| Formula | Symmetry | Case | Theory | Remark | Result |
|---|---|---|---|---|---|
| amorphous In-Ga-Zn oxide (In:Ga:Zn = 1:3:6) | - | metal with a share of the trapped electrons at interstitial H (charge -1; with two electrons trapped on metals) | HSE06 ΔSCF on r²SCAN geometries | not checked against measurements; a learned potential made the glass; without the cell's charged background, about 0.2 eV higher per unit of positive charge; some sites may ionize in a larger cell; most sites include a lasting rearrangement of the glass; most sites are probably less stable than at charge +1 | In 3d BE shift vs. the defect-free film's In mean (average of 17 In sites) -0.48 eV; In 3d BE shift vs. the defect-free film's In mean (lowest of 17 In sites) -1.18 eV; Eb(In 3d, highest of 17 In sites) − Eb(In 3d, defect-free film mean) -0.06 eV; average In 3d binding energy shift of the 6 In atoms coordinated by 3 O, with respect to the In average in the defect-free film -0.25 eV; average In 3d binding energy shift of the 10 In atoms coordinated by 4 O, with respect to the In average in the defect-free film -0.62 eV; Zn 2p BE shift vs. the defect-free film's Zn mean (average of 29 Zn sites) -0.17 eV |
| reaction IrF* → Ir* + F* on Si-terminated IrSi(011) (axes b < a < c) precovered with 5.1 F per nm² | - | 1.57 nm² surface supercell | harmonic transition-state theory on rev-vdW-DF2 | this method missed its lab check on clean surfaces' barriers; the surface itself rearranges; the layer rearranges into a higher form than its reference, and a lower one may exist; an adsorbed state may be short-lived | log10 of the reverse rate constant in s⁻¹ at 300 °C, per site at unit coverages 9.8 |
| (2×2) adatom and rest-atom reconstruction of bare Si(111) | - | C atom (bonded to 2 C and N) of intact adsorbed aniline, adsorption density 0.65 nm⁻² | r²SCAN ΔSCF on r²SCAN+rVV10 geometries | not checked against measurements; the real surface's full reconstruction is left out | shift in carbon 1s binding energy from that of carbon bonded to nitrogen and 2 carbon atoms in aniline vapour -1.23 eV; initial-state part of the C 1s shift (relative to C bonded to N and 2 C in gaseous aniline) 0.79 eV; final-state (screening) part of the C 1s shift (relative to C bonded to N and 2 C in gaseous aniline) -2.02 eV |
| bare amorphous Al2O3 substrate | - | C atom (bonded to H and 2 C) of intact adsorbed acetylacetone (enol), adsorption density 0.90 nm⁻² | r²SCAN on r²SCAN+rVV10 geometries | one small patch, and a learned potential made the glass; at best metastable, as a reacted form is lower | initial-state Bader charge of C (no core hole) 0.02 e; atoms-in-molecules (AIM) charge on C with the core vacancy present and its charge counted -1.27 e; increase in the adsorbate's Bader electron population with the core hole (an overestimate of the charge transfer) 0.14 |
| hexagonal GaN | - | As-Fe pair (As_N–Fe_Ga), charge +2, spin 5/2, about Cs symmetry, nucleus: As with 1 Fe at 2.32 Å and 3 Ga at 2.35 to 2.42 Å, part of the defect, 2.32 Å from the atom with the most spin | PBEsol on HSE06 geometries | a state with opposed spins is lower; not HSE06's ground state; not a gapped ground state in this method; the isotropic part lacks core polarization; in a test radical the isotropic part was over 25% off the all-electron value | isotropic hyperfine coupling to arsenic-75 -1.86 MHz; b(⁷⁵As) (anisotropic hf term, A∥ = a + 2b) 24.0 MHz |
| Mo-doped MgZnO2 (Pmc2₁) with 3.12% of the Zn sites replaced by Mo (6.6×10²⁰ cm⁻³) | - | ordered alloy, periodic array of neutral dopants, at the undoped r2SCAN lattice, site symmetry 1, no spin-orbit coupling | TASK on r²SCAN geometries | not checked against measurements; another form is close in energy, and other methods may prefer it; its carriers are neither clearly free nor bound | mean energy of the minority-spin Mo d level in the conduction band above the valence band edge 6.52 eV; minority-spin Mo d conduction-band level bottom above the VBM 6.06 eV; top of the minority-spin Mo d-derived conduction-band states, measured from the valence band maximum 7.53 eV; electron filling of the minority-spin molybdenum d level within the conduction band 0.0 %; localisation on Mo of the minority-spin Mo d level resonant in the conduction band 58 % |
| β-Ga2O3 | C2/m | W on Ga's site, charge +1, spin 1, on the Ga site with 6 O at a mean 2.00 Å, about C1 symmetry, nucleus: O with 2 Ga at 1.84 to 1.95 Å and 1 W at 2.04 Å, 2.04 Å from the atom with the most spin | r²SCAN on HSE06 geometries | in a test radical the isotropic part was over 25% off the all-electron value | ¹⁷O A_iso -7.96 MHz; A_dip(¹⁷O) (A∥ = A_iso + 2A_dip) -3.72 MHz |
| a single Ni adatom on Mo(110) under 1.5% of biaxial compression | - | - | r²SCAN+rVV10 | - | shortest interatomic distance to Mo at the top of the lowest hopping barrier 2.33 angstrom; height above the topmost atom of the clean surface at the saddle point of the lowest-barrier hop 1.84 angstrom; Bader charge at the transition state of the lowest-barrier hop -0.34 e; abs(ms) of the adatom from Hirshfeld partitioning, saddle point of the lowest-barrier hop 0.00 μ_B |
| reaction 1/3 [CuCl]3(g) + 1/2 chd(g) → Cu(s) + 1/2 C6H6(g) + HCl(g) | - | chd: 1,3-cyclohexadiene | CCSD(T) with measured sublimation enthalpies | - | ΔHr at 298 K -0.01 eV |
| rutile-structured TiO2 with 1 gallium substituted for titanium and 1 interstitially incorporated lithium per 16 formula units | - | lowest-energy configuration found, relaxed to zero stress, space group Cm | LDA | not checked against measurements; the rutile cell can't hold a distortion that may lower it | calculated electronic band gap 1.94 eV |
| amorphous mixed oxide of indium, gallium and zinc in the atomic proportions 5:1:6 | - | O atom (neighbours Zn at 2.03 Å (which has 4 O), In at 2.14 Å (3 O), In at 2.17 Å (5 O), In at 2.21 Å (6 O); 3.26 Å from the defect) at an O vacancy with one H 2.7 Å away (charge 0; as H on metal; the missing O was bonded to 2 In and 2 Zn; the metals nearest to the vacant site are In at 2.0 Å, Zn at 2.0 Å, In at 2.2 Å, Zn at 2.7 Å and Ga at 3.6 Å) | r²SCAN | a learned potential made the glass; this form is never the stable one in HSE06 | l = 0 component of the spin population in the atom's PAW augmentation sphere 0.005 electrons; α minus β p-electron population in the atom's PAW sphere 0.044 electrons |
| GaSb (F-43m) with 6.25% of the Sb atoms replaced by Ge (1.1×10²¹ cm⁻³) | - | periodically arranged neutral impurities, cell dimensions from r2SCAN+rVV10 for the undoped crystal, no spin-orbit interaction | TASK on r²SCAN geometries | not checked against measurements | free holes per dopant 1 |